Calculated properties

amorphous SiO2 with 4.1 OH per nm², reaction O-H* + O-Ti(C5H5)(NMe2)2* → (O)2Ti(C5H5)(NMe2)* + HNMe2 (later ligand exchange; following O-H* + TiCp(NMe2)3 → O-Ti(C5H5)(NMe2)2* + HNMe2; the grafted Ti is bonded to one O of the surface), 1.45 nm² cell by transition-state theory on RPBE//r2SCAN+rVV10 (remark: r2SCAN+rVV10 missed its lab check on barriers; one patch of a glass that a learned potential made) -> lg(k/s⁻¹) for passage through the transition state at 100 °C 8.0, lg(k/s⁻¹) for passage through the transition state at 200 °C 9.0, lg(k/s⁻¹) for passage through the transition state at 300 °C 9.6, lg(k/s⁻¹) for passage through the transition state at 400 °C 10.1